According to HSE06-D3(BJ)//r2SCAN+rVV10, the reaction Si(SiH3)4(g) → Si(SiH3)3* + SiH3* (dissociative adsorption; the two halves go to facing atoms of two dimer rows) at whichever two nearby dimer atoms give the lowest path (bare Si and bare Si) on clean Si(001)-(2×1) (in-plane supercell area 2.36 nm²) (remark: not checked against measurements) has an adsorption energy before reaction (negative if bound) of -1.19 eV and a reaction energy (from the separated reactants to the product, at the best site found) of -3.43 eV.
At the HSE06-D3(BJ)//r2SCAN+rVV10 with a ωB97M-V cluster correction level, the etch step (*CH2)Si(CH3)3 + HF(g) → *CH3 + SiF(CH3)3(g) (HF breaking the last Si-C back bond) on α-cristobalite SiO2 cut along the (101) plane and hydroxylated to 4.9 Q³ Si–OH groups per nm² (A_cell = 1.63 nm²) (remark: not checked against measurements) shows an adsorption energy before reaction (negative if bound) of -0.62 eV, a reaction energy (from the separated reactants to the separated products) of -1.19 eV, a reaction energy (from the separated reactants to the adsorbed products, before desorption) of -1.84 eV and a desorption energy of the gaseous product of 0.66 eV.